Computed values

Task: estimate the MACE-MPA-0 (machine-learned potential) result for K7NaO4 [Imm2].
Answer: bulk modulus K 22 GPa

Task: estimate the HSE result for the (100) surface of In4GaAs5 [I-4m2] (6.4 Å film).
Answer: surface energy γ 0.59 J/m²